Relaxed structures from a DFT study of an N vacancy near the interface of amorphous Al2O3 on amorphous Si3N4

They can include metastable forms and reference structures, such as a clean host or a free molecule. Learned potentials proposed many of the starting structures, and made any amorphous part.

A periodic cell (Al104N143O156Si108, net moment 1 μB), relaxed in HSE06:
511
Lattice="11 11 0 -11 11 0 0 0 22.616" pbc="T T T"
Si 0.886 6.205 0.143
Si 0.881 17.209 0.143
O 0.125 4.745 0.219
Si 5.852 12.137 0.24
Si -5.143 12.155 0.228
N -4.366 13.699 0.238
N 6.618 13.682 0.216
O 0.12 15.75 0.234
N 4.542 4.859 0.281
N 4.531 15.848 0.267
N -0.255 1.937 0.365
N 0.123 10.241 0.446
N -0.267 12.938 0.419
N 0.142 21.245 0.407
O 0.02 7.528 0.506
O 0.016 18.537 0.503
Si -0.861 8.891 0.716
Al -8.979 9.902 0.725
Si -0.857 19.91 0.697
N 2.297 3.234 0.77
Al 2.004 9.904 0.76
N 2.293 14.224 0.783
Si -4.985 15.221 0.772
Si 6.001 15.201 0.752
Al -2.197 2.369 0.952
Al -2.208 13.399 0.987
O -2.389 11.591 1.127
O 8.615 11.571 1.113
Si 3.176 12.741 1.079
Si -7.806 12.758 1.052
N 2.21 6.042 1.178
N 2.206 17.036 1.172
Si 3.158 4.622 1.279
N -9.004 11.622 1.278
N 1.964 11.621 1.335
Si 3.154 15.617 1.277
Si 3.317 7.325 1.421
N -4.089 9.14 1.388
N 6.91 9.131 1.411
Si 3.315 18.317 1.391
Si 0.334 0.684 1.454
Si 0.296 11.664 1.518
N -2.227 6.04 1.657
N -2.198 17.108 1.714
N -4.929 11.58 1.806
N 6.099 11.579 1.822
N -8.504 8.685 1.994
N 2.488 8.686 2.027
Si -3.496 10.713 1.991
Si 7.529 10.695 2.003
N -1.5 20.056 2.24
N -4.567 4.663 2.331
N -1.495 8.992 2.266
N -6.304 6.998 2.378
N 4.704 7.006 2.409
N -4.554 15.695 2.35
Si -5.139 8.346 2.519
N -6.957 12.879 2.54
Si -2.351 7.492 2.615
Si 5.871 8.349 2.557
N 4.046 12.868 2.556
N -2.171 3.164 2.668
Si -2.854 4.743 2.656
N -2.162 14.221 2.703
Si -2.842 15.805 2.684
Si -2.305 18.562 2.695
N 3.679 4.483 2.97
Si -6.118 11.396 3.043
Si 4.909 11.399 3.049
N 3.68 15.482 2.967
N -0.067 0.402 3.071
N -6.165 9.582 3.12
N 4.828 9.589 3.133
Si 5.096 5.459 3.175
N -0.082 11.327 3.151
Si 5.101 16.456 3.158
N -3.912 7.473 3.339
N 7.117 7.506 3.404
Si -7.806 9.275 3.44
Si 3.183 9.297 3.468
Si -1.305 10.135 3.591
Si 9.753 10.208 3.573
N -2.91 10.792 3.64
N 8.109 10.777 3.668
Si -7.629 13.933 3.716
Si 3.365 13.936 3.718
N -8.145 10.939 3.883
N 2.836 10.956 3.907
N 1.696 2.483 3.996
N -1.522 7.201 4.041
Si -9.675 11.815 4.032
N 1.672 13.526 3.977
N 0.346 4.905 4.128
Si 1.325 11.851 4.063
N -1.4 18.4 4.125
N 0.346 15.974 4.152
Si -2.147 3.092 4.421
N -2.578 4.963 4.44
N -2.563 16.073 4.448
N -5.395 11.725 4.544
Si -2.139 14.153 4.453
N 5.614 11.707 4.559
Si -0.863 5.806 4.686
Si -3.764 6.43 4.703
Si -0.839 16.908 4.713
N -5.304 5.637 4.78
N -5.324 16.64 4.803
Si -3.801 17.445 4.755
Si 0.697 3.545 4.97
Si 7.216 11.428 4.997
Si -3.788 11.459 4.971
Si 0.7 14.603 4.982
N -8.246 8.754 5.082
N 2.744 8.798 5.122
N -0.965 9.499 5.16
N -3.331 13.231 5.286
N 7.669 13.189 5.279
N -6.975 13.804 5.345
N 4.016 13.782 5.347
N -0.773 2.753 5.468
N -0.775 13.829 5.508
Si -1.67 7.968 5.58
Si -8.318 10.445 5.573
Si 2.707 10.494 5.598
N -9.932 11.06 5.589
N 1.156 11.247 5.689
Si -1.66 19.007 5.753
Si -6.132 12.387 5.888
Si 4.883 12.381 5.9
N -3.37 7.476 5.987
N -3.38 18.431 6.066
N -0.759 6.668 6.207
Si -0.276 21.191 6.186
N -3.794 10.318 6.332
N 7.195 10.254 6.344
N -0.779 17.639 6.284
Si 5.173 5.519 6.432
Si -0.132 10.418 6.357
Si 5.2 16.514 6.407
N 1.475 3.705 6.509
Si 2.928 7.826 6.487
N 1.492 14.729 6.521
Si 2.943 18.802 6.459
N -7.244 11.289 6.588
N 3.806 11.272 6.625
Si 3.148 3.431 6.69
N -6.379 7.222 6.706
N 4.606 7.228 6.731
Si 3.161 14.431 6.694
Si -3.841 13.905 6.814
Si 7.18 13.885 6.801
N 9.683 11.407 6.909
N -1.269 11.515 7.038
Si -0.973 2.073 7.114
N 3.758 4.947 7.06
Si 7.133 8.634 7.123
Si -3.821 8.675 7.071
N 3.791 15.941 7.05
N 1.821 6.723 7.242
N -4.969 12.63 7.171
N 6.05 12.618 7.176
Si -0.974 13.179 7.173
N 6.287 15.366 7.247
N 1.84 17.711 7.238
N -4.744 15.376 7.27
Si -2.641 10.699 7.539
Si 0.141 6.483 7.574
N 0.436 9.421 7.625
Si 8.334 10.652 7.556
Si 0.169 17.486 7.619
N 0.396 20.376 7.591
N -2.222 9.003 7.667
N -2.37 2.815 7.801
N -7.834 8.97 7.799
N 3.168 8.971 7.843
N 8.707 8.956 7.786
N -2.395 13.877 7.827
Si 0.841 3.883 8.125
N -7.521 13.507 8.115
N 3.492 13.514 8.125
Si 0.88 14.914 8.148
Si -6.455 7.999 8.219
Si -7.5 11.813 8.202
Si 3.522 11.821 8.223
Si 2.94 16.825 8.24
Si 2.898 5.817 8.253
Si 4.52 7.979 8.258
N 0.227 2.322 8.438
N -0.325 5.048 8.476
N -4.83 8.432 8.541
N 0.25 13.37 8.474
N -0.304 16.049 8.51
N 6.135 8.416 8.585
Si -0.85 8.852 8.617
Si -9.214 9.626 8.587
Si 1.811 9.643 8.636
Si -0.854 19.834 8.643
N -8.979 11.292 8.794
N 2.042 11.31 8.827
Si -4.756 12.106 8.811
Si 6.258 12.111 8.823
N -0.36 7.347 8.968
N -3.399 11.047 9.043
Si -4.987 15.058 9.038
Si 6.044 15.062 9.02
N -0.325 18.346 9.016
N 2.114 4.563 9.065
N 7.61 11.053 9.058
N 2.157 15.589 9.077
N 3.785 6.865 9.403
N -6.25 11.463 9.355
N 4.766 11.473 9.377
N 3.822 17.883 9.375
Si -2.698 3.227 9.454
Si -2.732 14.24 9.485
Si 3.242 3.407 9.582
N -3.48 4.804 9.559
N -4.322 13.543 9.565
N 6.703 13.552 9.558
Si 3.268 14.418 9.593
N -3.522 15.805 9.596
Si 1.168 1.504 9.661
Si 1.181 12.528 9.683
Si -0.417 6.013 9.954
N -1.093 9.789 9.969
N -6.361 15.297 10.005
N 4.674 15.305 9.995
Si -0.42 17.003 9.984
N -1.081 20.794 9.979
N 1.6 20.136 10.238
Si -4.813 8.433 10.277
Si 6.172 8.43 10.314
N 1.59 9.138 10.268
Si -2.626 10.327 10.427
Si 8.382 10.318 10.437
N 2.323 2.419 10.613
N 2.34 13.439 10.63
Al -7.936 8.115 10.681
Al 3.048 8.109 10.713
N -1.649 3.056 10.803
O -4.699 6.738 10.824
N -6.302 9.096 10.834
N -1.67 14.067 10.823
Si -3.339 5.723 10.89
O -1.776 6.132 10.945
O 6.282 6.74 10.858
N 4.683 9.097 10.868
Si -6.424 10.839 10.93
Si 4.577 10.844 10.948
Si -3.353 16.727 10.919
N 0.274 0.823 10.978
Al 4.548 5.794 11.046
Si 0.288 10.045 10.954
N 0.265 11.833 10.976
Al 4.565 16.807 11.026
O -1.792 17.141 10.953
Si 0.309 21.036 10.952
O 0.726 5.925 11.063
O 0.716 16.89 11.094
N -3.531 9.041 11.188
N 7.468 9.04 11.203
Si -1.16 1.591 11.562
Si -1.17 12.597 11.564
N -2.354 11.427 11.666
N 8.656 11.42 11.677
O -7.745 11.093 11.925
O 3.255 11.106 11.936
O 3.431 17.9 11.93
O 3.425 6.894 11.959
N -5.327 11.425 12.11
N 5.677 11.428 12.123
Al -8.362 12.745 12.299
Al 2.652 12.759 12.313
Al -1.766 4.018 12.387
O -3.35 4.961 12.428
O -0.021 9.583 12.426
Al -1.773 15.011 12.42
O 0.003 20.568 12.425
O -3.349 15.967 12.456
O 4.957 5.165 12.814
Al 0.942 5.804 12.765
O 4.955 16.179 12.801
Al 0.939 16.792 12.79
Al -3.652 11.305 12.885
Al 7.353 11.303 12.891
Al -3.699 8.464 12.969
Al 7.301 8.461 12.984
O -7.024 13.758 13.079
O 3.99 13.767 13.088
O -1.183 2.333 13.171
O -0.436 4.711 13.245
O -1.19 13.322 13.178
O -0.437 15.699 13.275
O 1.982 4.442 13.35
Al -6.265 10.23 13.377
Al 4.739 10.232 13.391
Al -5.663 12.746 13.42
Al 5.345 12.748 13.432
O 1.987 15.437 13.364
Al -6.698 7.242 13.46
O -4.833 7.238 13.462
O 6.161 7.239 13.484
Al 4.3 7.252 13.483
O 1.424 1.703 13.702
O 1.13 7.191 13.714
Al -1.069 9.724 13.719
O 1.429 12.701 13.71
O 1.134 18.184 13.729
Al -1.063 20.727 13.705
Al -4.509 5.49 13.81
O -2.127 8.27 13.804
Al -4.513 16.491 13.832
O -2.121 19.272 13.807
Al 0.616 3.36 13.904
Al 3.672 4.399 13.937
O -7.067 8.848 13.902
O 3.93 8.857 13.925
O -4.384 9.85 13.89
O 6.618 9.849 13.896
O -3.929 12.774 13.915
O 7.079 12.775 13.922
Al 0.629 14.355 13.921
Al 3.682 15.405 13.944
O -2.26 10.909 14.249
O 8.744 10.91 14.253
O -6.516 11.573 14.475
O 4.479 11.58 14.481
O 3.815 6.166 14.788
Al -2.202 12.712 14.831
Al 8.799 12.716 14.834
O 3.816 17.167 14.777
O 0.276 9.86 14.889
O 0.274 20.865 14.886
Al 0.883 8.196 15.025
Al -10.005 11.537 15.045
Al 0.998 11.531 15.049
Al 0.88 19.202 15.028
O -3.138 5.973 15.079
O 5.957 15.285 15.15
O -3.134 16.977 15.091
O -5.032 15.291 15.171
Al -2.184 7.424 15.401
Al -2.18 18.427 15.406
O -2.254 3.425 15.49
O -2.252 14.42 15.484
Al -3.531 10.265 15.556
Al 7.473 10.268 15.558
O -0.5 1.264 15.7
O 0.55 3.572 15.679
O 3.393 3.685 15.662
O -0.497 12.256 15.707
O 0.562 14.559 15.695
O 3.392 14.686 15.666
O -0.474 7.397 15.961
O -0.473 18.402 15.969
O -8.663 11.134 16.099
O 2.335 11.126 16.108
Al -3.534 4.576 16.18
Al 3.102 6.764 16.25
O 2.196 8.28 16.204
Al -6.738 11.266 16.195
Al 4.26 11.26 16.2
Al -3.517 15.58 16.196
Al 3.1 17.766 16.236
O 2.203 19.287 16.193
O -2.891 8.775 16.332
O 8.102 8.773 16.334
O 6.034 10.695 16.442
O -2.834 11.87 16.421
O 8.165 11.873 16.427
O -4.965 10.686 16.459
Al -6.042 14.476 16.506
Al 4.955 14.468 16.507
Al -0.933 3.577 16.645
O 1.749 5.686 16.589
Al -0.932 14.568 16.64
O 1.751 16.686 16.593
Al 1.971 3.936 16.678
Al 1.978 14.936 16.695
O -6.098 12.77 16.864
O 4.883 12.765 16.882
Al 0.167 6.294 17.188
Al 0.161 17.286 17.187
O -1.215 5.19 17.337
Al -8.669 9.727 17.258
Al 2.331 9.722 17.269
Al 9.914 11.814 17.349
Al -4.37 12.316 17.289
Al 6.616 12.308 17.288
O -1.219 16.18 17.321
Al -1.083 11.811 17.356
O -4.16 14.197 17.37
O 6.816 14.197 17.353
O -4.203 5.677 17.56
O -7.02 10.126 17.586
O 3.983 10.116 17.592
O -4.199 16.678 17.576
O 4.154 17.823 17.645
O 4.15 6.82 17.661
O -1.403 2.493 17.965
O 9.568 10.191 18.037
O -1.406 13.491 17.964
O -1.434 10.197 18.057
O -6.432 15.152 18.103
O 4.551 15.16 18.097
Al -5.151 6.977 18.223
Al 5.848 6.974 18.238
Al -2.789 8.962 18.223
Al 8.207 8.961 18.219
O 0.49 0.809 18.341
O 1.502 3.426 18.299
O -4.633 8.611 18.297
O 6.359 8.611 18.302
O 1.504 14.428 18.319
O 0.484 11.814 18.366
O 1.337 9.277 18.605
Al -5.568 10.115 18.609
Al 5.417 10.106 18.636
O 1.336 20.269 18.588
Al 6.31 15.332 18.744
O 0.82 6.446 18.802
O -2.029 7.446 18.819
O -4.278 11.402 18.839
O 6.702 11.394 18.839
Al -4.681 15.327 18.752
O 0.812 17.441 18.802
O -2.035 18.441 18.826
Al 3.661 6.239 19.309
Al -0.025 10.295 19.286
Al 3.661 17.229 19.289
Al -0.025 21.288 19.259
Al 1.49 1.917 19.398
Al -1.82 5.772 19.378
Al 1.477 12.92 19.427
Al -1.822 16.782 19.412
Al -1.788 3.155 19.524
Al -1.789 14.163 19.517
O -3.084 4.469 19.598
O -3.083 15.479 19.62
O -7.72 12.805 19.683
O 3.265 12.804 19.71
Al -6.971 14.384 19.667
Al 4.016 14.381 19.659
O -0.656 4.478 19.765
O -5.629 6.167 19.83
O 5.369 6.176 19.85
O -0.658 15.483 19.766
Al 1.271 18.827 19.848
Al 1.102 4.816 19.912
Al 1.27 7.829 19.859
Al 1.1 15.816 19.92
O 2.947 4.802 19.971
O 3.083 7.737 20.003
O 2.945 15.804 19.978
O 3.084 18.731 19.98
O -2.991 9.456 20.077
O 8.014 9.46 20.055
O -6.46 10.175 20.143
O 4.518 10.177 20.164
O -5.287 14.445 20.212
O 5.702 14.434 20.192
Al -3.093 11.301 20.303
Al 7.9 11.292 20.294
O -0.139 8.787 20.402
O 9.798 11.27 20.426
O -2.866 13.103 20.386
O 8.116 13.088 20.363
O -0.138 19.79 20.391
O -1.205 11.265 20.456
Al -1.789 8.187 20.602
Al -1.792 19.2 20.598
O -9.578 11.535 20.675
O 1.405 11.537 20.709
O 1.057 3.155 20.897
Al -7.65 11.361 20.947
O 1.036 14.153 20.92
Al 3.33 11.357 20.972
O -1.918 6.456 21.082
O -1.912 17.472 21.106
O 1.141 6.324 21.151
Al -6.882 8.713 21.154
Al 4.105 8.719 21.182
Al -3.758 14.431 21.24
Al 7.223 14.409 21.22
O 1.135 17.325 21.151
O -5.076 8.105 21.466
O 5.921 8.118 21.474
Al -0.047 0.523 21.663
Al -0.063 11.526 21.707
Al -5.666 6.344 21.845
O -4.23 11.077 21.799
O 6.761 11.062 21.802
Al 5.341 6.358 21.862
O -8.1 9.781 21.867
O 2.876 9.777 21.896
O -4.16 5.268 22.207
Al -3.934 9.251 22.183
Al 7.057 9.25 22.212
O -4.148 16.304 22.242
O -2.209 3.742 22.272
O -2.126 8.785 22.282
O -2.208 14.78 22.318
O -2.132 19.805 22.272
N -6.783 12.232 22.383
N 4.201 12.2 22.419
Si 0.805 3.264 22.549
Al -2.285 5.492 22.52
O -7.076 7.451 22.469
O 3.935 7.465 22.502
Si 0.792 14.261 22.578
Al -2.273 16.535 22.569
